First-principles data

At the DFT-HSE06 level, the V$_{Ga}$ defect in orthorhombic BaGaNdO$_{4}$ [P2$_{1}$2$_{1}$2$_{1}$, No. 19] (remark: 4f levels left out) shows an E(+/-) - E$_{VBM}$ of 1.68 eV, an E$_{CBM}$ - E(+/-) of 3.80 eV, an E(-/3-) - E$_{VBM}$ of 1.79 eV and an E$_{CBM}$ - E(-/3-) of 3.68 eV.
At the r²SCAN with HSE06 band edges level, the Ti$_{Ta}$ defect in hexagonal Ba$_{4}$O$_{9}$Ta$_{2}$ [P6$_{3}$/m, No. 176] shows an E(+/0) - E$_{VBM}$ of 1.35 eV, a donor ionization energy (+/0) of 4.24 eV, an acceptor ionization energy (0/-) of 1.54 eV and an E$_{CBM}$ - E(0/-) of 4.05 eV.
At the DFT-HSE06 level, Si on N's site in c-Zr3N4 [I-43d] (remark: further charges may be stable) shows an E(3+/+) - E$_{VBM}$ of 1.08 eV, an E$_{CBM}$ - E(3+/+) of 0.48 eV, an E(+/-) - E$_{VBM}$ of 1.37 eV and an E$_{CBM}$ - E(+/-) of 0.19 eV.
At the r²SCAN+rVV10 with HSE06 band edges level, the S$_{Zn}$ defect in cubic Hg$_{3}$S$_{4}$Zn [P$\bar{4}$3m, No. 215] shows an E(2+/+) - E$_{VBM}$ of 0.34 eV, an E$_{CBM}$ - E(2+/+) of 0.71 eV, an E(+/0) - E$_{VBM}$ of 0.64 eV and a donor ionization energy (+/0) of 0.41 eV.